Simulation summary

With HSE06, we obtain for the (010) surface of La5AuSn2 (Pbam) (12.8 Å film) an electron work function of 2.40 eV.
Calculations on the (11-20) surface of CsO3Br (R3m) (16.1 Å film) with r2SCAN yield a CBM depth below vacuum of 2.20 eV.